According to optB88-vdW//rev-vdW-DF2, the reaction CNH2* → NH2* + C* on Co/Si-terminated CoSi(100) (remark: not checked against measurements; the surface itself rearranges) has a ΔE_rxn (species adsorbed separately) of -0.03 eV.
At the r2SCAN + Boltzmann transport with a constant mean free path level, La2Rh2In in P4/mbm (r2SCAN structure) (remark: not checked against measurements) shows an orbital magnetoresistance with the field perpendicular to the current (three-axis average, field × mean free path = 100 T nm) of 3.0 %, an orbital magnetoresistance with the field perpendicular to the current (three-axis average, field × mean free path = 1000 T nm) of 78 %, a three-axis-averaged longitudinal orbital magnetoresistance at Bλ = 100 T·nm of 1.1 % and a three-axis-averaged longitudinal orbital magnetoresistance at Bλ = 1000 T·nm of 17 %.